Computed values

compound  space group  theory  remark  E_mix (ref. MgCd2S2Te and MgCd2S2Se, both Imm2) [meV atom⁻¹]
Cd4Mg2S4TeSe  Cm, monoclinic  DFT (LDA)  doubtful: it includes the strain energy of another functional's geometry  2.525